DFT results

hybrid DFT (HSE06) predicts that the vacancy-La pair (V_O–La_Hf) in m-hafnium(IV) oxide (on the O site with 3 Hf neighbours at a mean 2.08 Å, net spin 0 μB at charge -1 and 1 μB at charge -2) (remark: such barriers missed their lab check, and real ones can be far lower) has a height of the crossing point above the initial-state minimum in the configuration coordinate diagram, electron capture at q = -1 of 0.10 eV.